DFT (LDA) run on In2GaP3 (#156), (11-20) slab, d_slab = 8.1 Å (remark: doubtful: it includes the strain energy of another functional's geometry) finished: surface energy = 0.8 J/m2
MEAM (force field) run on L12 PdNi3 (Pm-3m), (111) surface, 8.4 Å film finished: surface energy = 1.5 J/m2
PET-OMat-S (machine-learned potential) run on ScNbRu2Si2 (Pmn21) finished: shear modulus (Hill average) = 75.98 GPa, Young's modulus (Hill average) = 200.7 GPa, highest zone-centre vibration of the computed cell = 405.8 cm⁻¹, Poisson's ratio (Hill average) = 0.320, longitudinal speed of sound in a polycrystal = 6.379 km/s, transverse speed of sound in a polycrystal = 3.279 km/s
DFT-PBE run on HfZrSi2 (#26), (010) slab, d_slab = 15.7 Å finished: density of states within about 0.2 eV of the Fermi level = 0.567 states/eV per atom
DFT-PBE run on SiO2 (#1), Ag dopant on a Si site (site 4 of 4), sublattice concentration 1/8 finished: net spin moment of the cell = 1 μB, largest spin moment on one atom = 0.305 μB
RPBE run on rock-salt YN (Fm-3m), (001) surface, 4.9 Å film (remark: doubtful: it includes the strain energy of another functional's geometry) finished: surface energy = 0.8 J/m2
DFT (LDA) run on GaAlAs2 (#8), (010) slab, d_slab = 6.0 Å (remark: doubtful: it includes the strain energy of another functional's geometry) finished: surface energy = 0.9 J/m2
DFT (LDA) run on Bi2Te3 (R-3m), sheet, 2 layers finished: mean electron mass = 0.08 m_e
EAM (force field) run on CoAg (#187) finished: volume = 14 Å³/atom
HSE06@PBE run on Zn2PI (#156), (11-20) slab, d_slab = 4.0 Å finished: ionization energy = 6.4 eV
DFT-PBEsol run on ThGa (#62), neutral Th vacancy (site 2 of 2), Ga-rich limit, 32-atom supercell finished: defect formation energy = 2.4 eV
PET-OMat-S (machine-learned potential) run on TaNbN2 (#5) finished: energy of formation = -1.1 eV/atom
DFT-PBE run on CdHgSe2 (#160), neutral Cd-on-Hg antisite, relative to the pure elements, supercell of 28 atoms finished: defect formation energy = -0.8 eV
DFT (LDA) run on Te8Se (#5), (100) slab, d_slab = 7.4 Å finished: ionization energy = 5.1 eV
DFT-PBEsol run on Hf3S4Se2 (#8), sheet, 1L finished: electron affinity = 5.1 eV
HSE06@PBE run on SnSiO4 (#14), (010) slab, d_slab = 9.1 Å finished: calculated smallest direct gap = 3.733 eV
DFT-PBE run on 4H-SiC (P63mc), neutral O interstitial, under -0.75% of biaxial strain in the (0001) plane, 32-atom cell, C-rich finished: defect formation energy = 1.4 eV
DFT-r2SCAN run on CsCl-type LuAu, (110) slab, d_slab = 9.8 Å finished: mean distance to the nearest neighbour = 2.939 Å, distance between the film's outermost nuclei = 7.445 Å, shortest distance between two atoms = 2.903 Å
DFT-r2SCAN run on Si2C (#227), (001) slab, d_slab = 8.1 Å finished: work function = 4.0 eV
DFT-PBE run on NbWSSe3 (P3m1), neutral S interstitial, 24-atom cell finished: density of states within about 0.4 eV of the Fermi level = 0.294 states/eV per atom
PET-OMat-S (machine-learned potential) run on Al2PAs (R3m) finished: energy of formation = -0.5 eV/atom
PET-MAD-S 1.6 (machine-learned potential) run on WGeSi (#107), Bi dopant on a Ge site, sublattice concentration 1/9 finished: substitution energy = 3.3 eV
PET-OMat-S (machine-learned potential) run on TbYNi4 (F-43m) finished: bulk modulus = 117 GPa
DFT-PBE run on rock-salt PbSe finished: longitudinal speed of sound in a polycrystal = 3.240 km/s, transverse speed of sound in a polycrystal = 1.856 km/s, elastic Debye temperature = 197.4 K; vs lab value: longitudinal speed of sound = 3200 m/s (300 K, ultrasonic pulse-echo), transverse speed of sound = 1760 m/s (NaCl type), Debye temperature = 138 K (cubic, single crystal)